Computed values

Within DFT (r2SCAN), ZnAgLaSb2 (P3m1, trigonal) is found to have an atomic volume of 27.2 Å³/atom. Sr3Ba3AsP2Br3 (Cm, monoclinic) was studied in hybrid DFT (HSE06) (remark: doubtful: it includes the strain energy of another functional's geometry), where its energy of mixing ΔE_mix (reference states: BaSrPBr and BaSrAsBr, both in space group R3m) equals 0.550 meV per atom. Al8CdCaO14 (C2, monoclinic) (ε_[010] = +1.5%, uniaxial) was studied in PET-OMat-S (machine-learned potential), where its E_strain equals 1.442 meV per atom and its tension-positive uniaxial stress equals 2.447 GPa. FeMn2Ti3 (P4/mmm, tetragonal) ((001) plane strained biaxially by +1.5%) was studied in DFT (PBEsol), where its lowest zone-center optical phonon frequency (negative if imaginary) equals 105.8 1/cm. Mg2CaP2 (P-3m1, trigonal) was studied in DFT (PBEsol), where its bulk elastic modulus equals 60 GPa. Within DFT (r2SCAN), Mg2CdO3 (P-3m1) is found to have a computed band gap of 2.67 eV. HgMgS2 (C2/m, monoclinic) was studied in PET-MAD-S 1.6 (machine-learned potential), where its lowest zone-center optical phonon frequency (negative if imaginary) equals 68.15 1/cm. Y2Ag2Se3S (Cm) was studied in DFT-LDA, where its atomic volume equals 23.2 Å³/atom.